TiSi2-type titanium digermanide by PW91 -> density of states within about 0.2 eV of the Fermi energy 0.373 states/eV per atom
CrFeNiCu [P4mm], (110) surface, 6.9 Å film by PBEsol (remark: doubtful) -> density of states within about 0.2 eV of the Fermi energy 1.062 states/eV per atom
CuMgSn [F-43m, No. 216] by PBE -> density of states within about 0.2 eV of the Fermi energy 0.351 states/eV per atom, average electron speed at the Fermi level 9.775 10⁵ m/s
N2NbZr(11-20) surface [P-6m2, No. 187], t_film = 7.7 Å by r2SCAN+rVV10 -> density of states within about 0.2 eV of the Fermi energy 0.559 states/eV per atom
AuSn2 [Fm-3m], (111) surface, 3.8 Å film by revPBE (remark: doubtful) -> density of states within about 0.2 eV of the Fermi energy 0.554 states/eV per atom
B4MgTi [P6/mmm, No. 191] by PBEsol -> density of states within about 0.2 eV of the Fermi energy 0.137 states/eV per atom
L21 Co2MnSi(110) surface, t_film = 5.9 Å by LDA -> density of states within about 0.2 eV of the Fermi energy 0.856 states/eV per atom, spin polarisation near the Fermi level 9.45 %, highest spin magnetic moment among all atomic sites 3.671 μB
Si8TaW3(010) surface [Cmmm, No. 65], t_film = 11.8 Å by LDA -> density of states within about 0.2 eV of the Fermi energy 0.432 states/eV per atom
lutetium monotelluride (LuTe) [P63/mmc, No. 194], (10-10) facet, t_film = 10.4 Å by PBEsol -> density of states within about 0.2 eV of the Fermi energy 0.557 states/eV per atom
SrFe2As2, (101) film, about 8 Å thick by r2SCAN (remark: doubtful) -> density of states within about 0.2 eV of the Fermi energy 0.781 states/eV per atom
rock-salt zirconium nitride(001) surface [Fm-3m, No. 225], t_film = 13.7 Å by PBE -> density of states within about 0.2 eV of the Fermi energy 0.295 states/eV per atom
hexagonal close-packed lead(0001) surface, t_film = 14.6 Å by PBEsol -> density of states within about 0.2 eV of the Fermi energy 0.669 states/eV per atom
GeNi2Si(010) surface [Pmc21, No. 26], t_film = 11.5 Å by LDA -> density of states within about 0.2 eV of the Fermi energy 0.511 states/eV per atom
HfTiN2 [P4/mmm], (110) surface, 8.8 Å film by PBE -> density of states within about 0.2 eV of the Fermi energy 0.531 states/eV per atom
HfS3TeZr [Cm, No. 8], 2D form, 3-layer slab by rVV10 -> density of states within about 0.2 eV of the Fermi energy 0.118 states/eV per atom
Nb2Se3(010) surface [P21/m, No. 11], t_film = 3.4 Å by PBE -> density of states within about 0.2 eV of the Fermi energy 1.064 states/eV per atom
MnO4Sr2(001) surface [I4/mmm, No. 139], t_film = 18.8 Å by PBE (remark: not the ground state; doubtful) -> density of states within about 0.2 eV of the Fermi energy 0.080 states/eV per atom, spin polarisation near the Fermi level 99.82 %
LiPd3 [Pm-3m, No. 221] by r2SCAN -> density of states within about 0.2 eV of the Fermi energy 0.952 states/eV per atom, average electron speed at the Fermi level 3.219 10⁵ m/s
GePb2(100) surface [I-4m2, No. 119], t_film = 7.0 Å by PBE -> density of states within about 0.2 eV of the Fermi energy 0.265 states/eV per atom
Au2Pd, (001)-oriented slab, thickness ≈ 12 Å, Li substituted for the outermost Au by PBE -> density of states within about 0.2 eV of the Fermi energy 0.328 states/eV per atom
VIrO4 [Cmmm] by LDA -> density of states within about 0.2 eV of the Fermi energy 0.506 states/eV per atom
alpha-thallium(0001) surface, t_film = 5.6 Å by PBEsol+SOC -> density of states within about 0.2 eV of the Fermi energy 1.002 states/eV per atom
alpha-Sr2VO4 [I4/mmm], (001) surface, 18.9 Å film by r2SCAN -> density of states within about 0.2 eV of the Fermi energy 0.322 states/eV per atom, spin polarisation near the Fermi level 98.08 %, highest spin magnetic moment among all atomic sites 1.015 μB
CsCl-type HfRu by r2SCAN -> density of states within about 0.2 eV of the Fermi energy 0.190 states/eV per atom, average electron speed at the Fermi level 7.986 10⁵ m/s